DFT results

SrGeF₆ [Fm3̄m, cubic] was studied in DFT-PBEsol, where its electron effective mass equals 0.67 m0.

Within DFT-r2SCAN, Ca₃SeTe₂ [Immm, orthorhombic] (remark: doubtful) is found to have an electron effective mass of 0.38 m0.

SrAgSeCl [P4/nmm, tetragonal] was studied in DFT (LDA), where its electron effective mass equals 0.20 m0.

Within MGGAC, SrPbZnO₂ICl [Cm, monoclinic] is found to have an electron effective mass of 1.00 m0.

Within DFT-r2SCAN, HfSi₂O₆ [Cm, monoclinic] is found to have an electron effective mass of 1.01 m0.

Within r2SCAN+D3(BJ), InGa₂AlP₃Sb [Cm, monoclinic] is found to have an electron effective mass of 0.16 m0.

Within DFT-r2SCAN, the strontium zirconium selenide Sr₆ZrSe₈ [Fm3̄m, cubic] is found to have an electron effective mass of 0.78 m0.

the indium gallium aluminum antimonide In₂GaAl₂Sb₅ [Imm2, orthorhombic] was studied in mTASK, where its electron effective mass equals 0.09 m0.

the lithium cadmium bismuth fluoride LiCdBiF₆ [P3, trigonal] was studied in SCAN+rVV10, where its electron effective mass equals 0.95 m0.

MgAlAsO [Pca2₁, orthorhombic] was studied in DFT-PBEsol, where its electron effective mass equals 0.18 m0.

Within DFT-PBEsol, LiYPtPb intermetallic [F4̄3m, cubic] is found to have an electron effective mass of 0.15 m0.

the cesium gallium fluoride Cs₃GaF₆ [P1̄, triclinic] was studied in DFT-PBEsol, where its electron effective mass equals 0.44 m0.

Within DFT-r2SCAN, the scandium bismuth selenide ScBiSe₃ [P2₁/m, monoclinic] is found to have an electron effective mass of 0.65 m0.

Ca₂ThTeS₃ [Amm2, orthorhombic] was studied in DFT-PBEsol, where its electron effective mass equals 0.48 m0.

Within DFT-PBEsol, the cesium silver oxide CsAgO₂ [C2/c, monoclinic] (remark: doubtful) is found to have an electron effective mass of 2.18 m0.

Within optB88-vdW, NaLiBeS2 [Ima2] (remark: doubtful) is found to have an electron effective mass of 0.81 m0.

Within DFT (LDA), La₃Au₃Bi₂SbH₃ [R3, rhombohedral] (remark: doubtful: the gap is so narrow that the bands may be inverted) is found to have an electron effective mass of 0.93 m0.

CdB₂ZrS₃O₃ [P1, triclinic] was studied in DFT-PBEsol, where its electron effective mass equals 1.39 m0.

B₄CO₄ [I4̄, tetragonal] was studied in revTPSS, where its electron effective mass equals 0.54 m0.

Within PBEsol+D3(BJ), In₂Ga₂TeSeS₂ [Cm, monoclinic] is found to have an electron effective mass of 0.13 m0.

MgCdHg2Te4 [P-42m] was studied in revTPSS, where its electron effective mass equals 0.05 m0.

the copper silver vanadium telluride Cu₂AgVTe₄ [P4̄2m, tetragonal] was studied in TM, where its electron effective mass equals 2.38 m0.

Within mBJ, Mg3MoAs4 [Pmn21] is found to have an electron effective mass of 1.01 m0.

Within TM, AuAlS2 [I-42d] is found to have an electron effective mass of 0.19 m0.

LiTaN2 [I-42d] was studied in revTPSS, where its electron effective mass equals 0.49 m0.

ordered Sc₀.₄Ga₀.₆N [Imm2, orthorhombic] was studied in DFT-r2SCAN, where its electron effective mass equals 0.82 m0.

the tantalum iridium germanide TaIrGe [F4̄3m, cubic] was studied in DFT-HSE06, where its electron effective mass equals 0.28 m0.

Within DFT-r2SCAN, SrCa4S5 [C2/m] (remark: doubtful) is found to have an electron effective mass of 0.42 m0.

the potassium lithium cadmium oxide KLiCdO₂ [C2/m, monoclinic] was studied in vdW-DF-C09, where its electron effective mass equals 0.37 m0.

Within DFT-r2SCAN, Cs₂MoOI₅ [I4mm, tetragonal] (remark: not the ground state) is found to have an electron effective mass of 1.26 m0.

Within TM, CdBiSbF₈ [Cm, monoclinic] is found to have an electron effective mass of 1.17 m0.

Within DFT-HSE06, Mg6CdZnS8 [P4/mmm] is found to have an electron effective mass of 0.21 m0.